Computed values

| Compound | System | Functional | Remark | log10 of the uptake selectivity for Mo(110) over Si<sub>3</sub>N<sub>4</sub> (ratio of rates) at 250 °C |
|---|---|---|---|---|
| bare Mo(110) versus amorphous Si3N4 with 4.3 NH2 and 4.3 NH per nm² | initial uptake of MoCl5 after the inhibitor butanal (100 Pa; a full layer wherever it stays), precursor at 10 Pa | transition-state theory on rev-vdW-DF2//r2SCAN+rVV10 (no better than guessing on published processes) | this method missed its lab check on sticking probabilities; first steps on ideal surfaces, not a film's selectivity; one patch of a glass that a learned potential made; the slab has a lower form; this approach missed its lab check on selectivity; uptake on Mo(110) is rough; uptake on Si3N4 may be too high | -6.5 |